Simulation summary

DFT (LDA) gives Bi substituting for Se (next to 3 Cd and 3 Mg) in MgCd2SSe2 in P3m1 (1 in 18) (remark: doubtful: it includes the strain energy of another functional's geometry) a ΔE_sub of 3.00 eV.
DFT-PBEsol predicts that a substitutional copper impurity at the gold site (Cu_Au) in SrMgAu2Ge2 in C2/m, No. 12 (sublattice concentration 1/8) (remark: doubtful) has a ΔE_sub of 0.63 eV.
vdW-DF3-opt2 gives a substitutional rhodium impurity at the niobium site (Rh_Nb) in tetragonal lanthanum niobate (sublattice concentration 1/8) (remark: doubtful: it includes the strain energy of another functional's geometry) a ΔE_sub of 9.47 eV.
BEEF-vdW gives Sb substituting for Nb in Ta2NbMoSe8 in P-6m2 (1 in 4) (remark: doubtful: it includes the strain energy of another functional's geometry) a ΔE_sub of 3.62 eV.
SevenNet-l3i5 (machine-learned potential) gives a substitutional nitrogen impurity at the oxygen site (N_O) (site 5 of 8) in MgCdZn6O8 in Pm, No. 6 (sublattice concentration 1/16) a ΔE_sub of 4.35 eV.
DFT-PBEsol predicts that Sc substituting for Y in CaY2Pd in P4/mmm (1 in 16) has a ΔE_sub of 0.15 eV.
SevenNet-l3i5 (machine-learned potential) predicts that a substitutional cadmium impurity at the zinc site (Cd_Zn) in FeZn2Al6 in P31m, No. 157 (sublattice concentration 1/12) has a ΔE_sub of 0.51 eV.
optB88-vdW gives a substitutional sulfur impurity at the selenium site (S_Se) (site 1 of 2) in YCu2BiO2Se2 in P4mm, No. 99 (sublattice concentration 1/8) (remark: doubtful: it includes the strain energy of another functional's geometry) a ΔE_sub of -0.37 eV.
GAM gives a substitutional arsenic impurity at the phosphorus site (As_P) in rock salt indium(III) phosphide (sublattice concentration 1/27) a ΔE_sub of -0.23 eV.
DFT-r2SCAN gives a substitutional sulfur impurity at the oxygen site (S_O) (site 1 of 9) in breyite (calcium metasilicate) in P-1, No. 2 (sublattice concentration 1/36) (remark: doubtful: it includes the strain energy of another functional's geometry) a ΔE_sub of 4.09 eV.
DFT-PBEsol gives a substitutional copper impurity at the calcium site (Cu_Ca) in CaInAlF6 in P312, No. 149 (sublattice concentration 1/6) a ΔE_sub of 7.36 eV.
DFT (LDA) gives Ag substituting for Mg (12-fold site) in Mg2Si in Pnma (1 in 16) (remark: doubtful: it includes the strain energy of another functional's geometry) a ΔE_sub of -0.07 eV.
DFT-r2SCAN gives a substitutional chlorine impurity at the oxygen site (Cl_O) (site 1 of 2) in strontium aluminum niobate in I4/m, No. 87 (sublattice concentration 1/24) (remark: doubtful) a ΔE_sub of 5.10 eV.
SevenNet-l3i5 (machine-learned potential) predicts that Ag substituting for Rh (12-fold site) in YRh3P in I4mm (1 in 15) has a ΔE_sub of 1.01 eV.
r2SCAN+rVV10+SOC gives a substitutional calcium impurity at the lanthanum site (Ca_La) in LaFeIrSi2 in I-4m2, No. 119 (sublattice concentration 1/5) (remark: doubtful: it includes the strain energy of another functional's geometry) a ΔE_sub of 0.76 eV.
DFT-r2SCAN predicts that a substitutional germanium impurity at the gallium site (Ge_Ga) (site 2 of 3) in MgLa2Zn3Ga4 in C222, No. 21 (sublattice concentration 1/12) has a ΔE_sub of 0.14 eV.